According to r2SCAN, NbMn₄Sn in F4̄3m has a total DOS at the Fermi energy calculated with SOC of 0.73 per eV per atom. According to r2SCAN, Ce₂SbO₂ in I4/mmm has a total DOS at the Fermi energy calculated with SOC of 1.35 per eV per atom. At the r2SCAN level, TaMn2Pt8 in C2/m shows a total DOS at the Fermi energy calculated with SOC of 0.67 per eV per atom and a cohesive energy including spin-orbit coupling of 5.57 eV per atom. At the r2SCAN level, MnSn₃ in Cmce shows a total DOS at the Fermi energy calculated with SOC of 0.48 per eV per atom.